Simulation summary

Formula & Symmetry & System & Method & Remark & Result \\
\hline
Cd2SnPbPAs3 & P1 & +1% biaxial strain in the (001) plane & PET-OMat-S (machine-learned potential) & - & strain energy E_s 1.062 meV atom⁻¹; average in-plane stress (tensile positive) 0.565 GPa \\
Ga4AlAsP4 & Imm2 & strained +6.75% in shear between [100] and [010] & GFN1-xTB (tight binding) & - & strain energy E_s 8.318 meV atom⁻¹; shear stress 1.765 GPa \\
zirconium monogermanide & Pnma & -2.25% biaxial strain parallel to (001), zero out-of-plane strain & CHGNet 0.3.0 (machine-learned potential) & - & strain energy E_s 16.75 meV atom⁻¹; average in-plane stress (tensile positive) -7.321 GPa \\
NaAu3ZrTe4 & P-42m & -3.6% biaxial strain parallel to (100) & r2SCAN+SOC & - & strain energy E_s 15.83 meV atom⁻¹; average in-plane stress (tensile positive) -2.363 GPa \\
C6H11NO2 & P-1 & +1.5% axial strain along [010] at fixed cross-section & PET-MAD-S 1.6+D3(BJ) (machine-learned potential) & - & strain energy E_s -0.110 meV atom⁻¹ \\
ordered Ga0.2Al0.8N & I-4 & uniaxial strain ε = +3% along [110] & PBEsol+D3(BJ) & - & strain energy E_s 7.162 meV atom⁻¹; uniaxial stress σ (positive in tension) 7.323 GPa \\
cadmium germanium phosphide chalcopyrite & - & +1.6% biaxial strain parallel to (110) & PET-OMAD-S (machine-learned potential) & - & strain energy E_s 4.712 meV atom⁻¹; average in-plane stress (tensile positive) 2.094 GPa \\
MgZnTe2 & Pmn21 & +3% uniaxial strain along [100] & r2SCAN & - & strain energy E_s 4.333 meV atom⁻¹; uniaxial stress σ (positive in tension) 1.441 GPa \\
WPtNi2Al4 & R3m & uniaxial strain ε = +0.75% along [11-20] & EAM (force field) & - & strain energy E_s -8.137 meV atom⁻¹; uniaxial stress σ (positive in tension) -4.115 GPa \\
tetragonal indium monotelluride & - & -2.4% biaxial strain parallel to (100), zero out-of-plane strain & BEEF-vdW & - & strain energy E_s 6.718 meV atom⁻¹; average in-plane stress (tensile positive) -1.344 GPa \\
HfNiAl & P-62m & uniaxial strain ε = -2.4% along [1-100] & CHGNet 0.3.0 (machine-learned potential) & - & strain energy E_s 1.040 meV atom⁻¹; uniaxial stress σ (positive in tension) -0.874 GPa \\
NbNi3 & Pmmn & uniaxial strain ε = -2% along [100] & PET-OMAD-S (machine-learned potential) & - & strain energy E_s 4.244 meV atom⁻¹; uniaxial stress σ (positive in tension) -5.750 GPa \\
CdSn5Te6 & C2/m & +2% biaxial strain parallel to (001) & PBEsol & - & strain energy E_s 4.344 meV atom⁻¹; average in-plane stress (tensile positive) 1.147 GPa \\
Ge2BiSc3Te8 & Pm & +1.5% axial strain along [010] at fixed cross-section & rev-vdW-DF2 & - & strain energy E_s 1.364 meV atom⁻¹; uniaxial stress σ (positive in tension) 1.013 GPa \\
wurtzite InN & P63mc & +4.5% shear strain between [11-20] and [1-100] & WC & - & strain energy E_s 5.241 meV atom⁻¹; shear stress 2.433 GPa \\
epsilon-cobalt monosilicide & - & uniaxial strain ε = -1% along [111] & OFR2 & - & strain energy E_s 1.213 meV atom⁻¹; uniaxial stress σ (positive in tension) -3.405 GPa \\
EuAgTeF & P4/nmm & uniaxial strain ε = -3% along [110] & MACE-MPA-0 (machine-learned potential) & - & strain energy E_s 3.997 meV atom⁻¹; uniaxial stress σ (positive in tension) -1.909 GPa \\
U3Si & I4/mcm & +1.2% biaxial strain in the (100) plane & PET-MAD-S 1.6 (machine-learned potential) & - & strain energy E_s 4.400 meV atom⁻¹; average in-plane stress (tensile positive) 3.013 GPa \\
Sn5Ge10Pb & P3m1 & +1% biaxial strain in the (0001) plane & PET-OMat-S (machine-learned potential) & - & strain energy E_s 1.768 meV atom⁻¹; average in-plane stress (tensile positive) 0.957 GPa \\
Au4Ag2Cd3 & C2/m & -2.4% biaxial strain in the (010) plane & optB88-vdW & doubtful & strain energy E_s 8.492 meV atom⁻¹ \\
HfTiS3Se & Cm & +3.6% shear strain between [001] and [010] & PET-MAD-S 1.6+D3(BJ) (machine-learned potential) & - & strain energy E_s 4.403 meV atom⁻¹; shear stress 1.871 GPa \\
LiLuNiPb & F-43m & +0.5% biaxial strain parallel to (001) & MS2 & - & strain energy E_s 0.265 meV atom⁻¹; average in-plane stress (tensile positive) 0.817 GPa \\
Hg3Zn3SSe5 & P3m1 & +3.6% biaxial strain parallel to (0001) & PBEsol & - & strain energy E_s 17.22 meV atom⁻¹; average in-plane stress (tensile positive) 3.130 GPa \\
Cu2ZnGeS2Te2 & C2 & +2.4% biaxial strain parallel to (001) & SevenNet-l3i5+D3(BJ) (machine-learned potential) & - & strain energy E_s 6.168 meV atom⁻¹; average in-plane stress (tensile positive) 1.830 GPa \\